First-principles data

DFT (PBEsol) predicts that Ta3W4 [#139] has a volume of 16.4 Å³/atom.

PET-OMAD-S+D3(BJ) (machine-learned potential) gives CdClI [#11] a volume of 28.6 Å³/atom.

r2SCAN meta-GGA predicts that Mn3SnC [Cmcm] (remark: doubtful) has a volume of 13.5 Å³/atom.

MS-B86bl predicts that ordered Ag2Sn0.5Si0.5STe2 [#8] has a volume of 28.7 Å³/atom.

DFT (PBEsol) gives VW2GeSi5 [#42] a volume of 13.4 Å³/atom.

DFT (PBEsol) predicts that HfNb3Rh12 [Im-3m] has a volume of 14.3 Å³/atom.

SevenNet-0 (machine-learned potential) predicts that Sc3Ir2Sn [#123] has a volume of 19.0 Å³/atom.

PET-OMat-S (machine-learned potential) predicts that AuAg4In [#156] has a volume of 18.9 Å³/atom.

r2SCAN meta-GGA predicts that ZnSnAsSb [#9] has a volume of 28.3 Å³/atom.

r2SCAN meta-GGA predicts that Sc3S2 [#166] has a volume of 19.6 Å³/atom.

DFT (PBEsol) predicts that ordered HfSi0.5Ge0.5O4 [#119] has a volume of 11.1 Å³/atom.

DFT (PBEsol) gives ReW2Ni12 [#87] a volume of 11.2 Å³/atom.

DFT (PBEsol) gives Li5Cu [#38] a volume of 16.3 Å³/atom.

r2SCAN meta-GGA predicts that Ti3CuZn2CdSi2 [Amm2] has a volume of 15.1 Å³/atom.

r2SCAN meta-GGA gives ordered InBiSSe0.5Te1.5 [#44] a volume of 29.2 Å³/atom.

r2SCAN meta-GGA gives Zn2SnTe4 [#42] a volume of 32.4 Å³/atom.